We ran r²SCAN on a Zn atom (bonded to 4 O and 1 H; to 5 O without the defect; 2.16 Å from the defect) at an O vacancy holding one H (charge +1; as H on metal; the missing O was bonded to 1 In and 3 Zn; nearest metals In at 1.8 Å, Zn at 2.1 Å, Zn at 2.2 Å, Zn at 2.2 Å and In at 3.3 Å) in amorphous In-Zn oxide (In:Zn = 1:3) (remark: not checked against measurements; a learned potential made the glass; without the cell's charged background, about 0.2 eV higher per unit of positive charge; with the core hole its sign may differ) and found that its initial-state Zn 1s core-level binding energy shift relative to the Zn average in the defect-free film is 0.01 eV and its change in the atom's initial-state Zn 1s binding energy on introducing the defect is 0.37 eV.

We ran r²SCAN on a Zn atom (bonded to 4 O; 2.40 Å from the defect) at interstitial H (charge +1; as a hydroxyl; nearest metals Zn at 2.2 Å, Zn at 2.3 Å, Zn at 2.4 Å, Zn at 2.5 Å and Zn at 2.6 Å) in amorphous indium zinc oxide with an atomic In:Zn ratio of 1:5 (remark: not checked against measurements; a learned potential made the glass; without the cell's charged background, about 0.2 eV higher per unit of positive charge; with the core hole its sign may differ) and found that its initial-state Zn 1s core-level binding energy shift relative to the Zn average in the defect-free film is 0.16 eV and its change in the atom's initial-state Zn 1s binding energy on introducing the defect is 0.03 eV.